Simulation summary

crystal; system; method; remark; result
dimethylaluminium chloride adsorbed on adsorbate-free InAs(110); molecular adsorption, coverage 0.64 nm⁻²; HSE06-D3//r2SCAN+rVV10; "the same calculation in r2SCAN+rVV10 missed its lab check; counts from the monomer, though the vapour can be largely dimers"; Ead (negative values indicate attraction to the surface) -1.83 eV
adsorbed atomic chlorine on the pristine α-Al₂O₃(1-102) surface; θ = 0.82 nm⁻²; HSE06-D3//r2SCAN+rVV10; not checked against measurements; "Ead (negative values indicate attraction to the surface) -1.30 eV; energy of adsorption from half an isolated Cl₂ molecule 0.01 eV"